Computed values

Crystal & System & Method & Remark & Result \\
\hline
vacant O site at the 180° domain wall lying in the (010) plane of the polar o-phase (Pca2₁) of HfO2 & tetragonal order retained and polar layers in registry across the DW, defect charge +1, site (0.25, 0.75, 0.25) of the nonpolar reference cell, O site coordination 3, 1 defect/53 Å² of DW, DW propagation by intra-tetrahedral O displacement & HSE06 on r²SCAN+rVV10 geometries & not checked against measurements; a lower form on the path isn't counted; uncorrected for its images' field, which can attract the wall & domain-wall step barrier through the defect, easier direction 0.025 eV; ΔE‡ of the domain-wall step through the defect, harder direction 0.027 eV; overall activation energy for the domain wall to cross the defect, easier direction 0.327 eV; largest overall uphill energy for the domain wall to get past the defect, harder of the two directions 0.336 eV \\
vacant O site at the 180° domain wall lying in the (010) plane of the polar o-phase (Pca2₁) of Hf0.5Zr0.5O2 & unreversed tetragonal mode, in-register polar layers, c-layered cations, q = 0, O site (CN = 4) at nonpolar parent position (0.25, 0.25, 0.25), ADW = 53 Å² per defect, DW motion via intra-tetrahedral O displacement & HSE06 on r²SCAN+rVV10 geometries & not checked against measurements & domain-wall step barrier through the defect, easier direction 0.099 eV; ΔE‡ of the domain-wall step through the defect, harder direction 0.197 eV; overall activation energy for the domain wall to cross the defect, easier direction 0.213 eV; largest overall uphill energy for the domain wall to get past the defect, harder of the two directions 0.235 eV; domain-wall motion barrier without the defect, for the same wall area 0.145 eV \\
B substituting for Al at the 180° domain wall on (10-10) in wurtzite AlN & IDB* boundary (zigzag), defect carrying charge 0, sheet density of one defect per 185 Å², wall translated with a flat profile & HSE06 on r²SCAN+rVV10 geometries & not checked against measurements & domain-wall step barrier through the defect, easier direction 5.593 eV; ΔE‡ of the domain-wall step through the defect, harder direction 5.667 eV; overall activation energy for the domain wall to cross the defect, easier direction 6.116 eV; largest overall uphill energy for the domain wall to get past the defect, harder of the two directions 6.116 eV; domain-wall motion barrier without the defect, for the same wall area 5.947 eV \\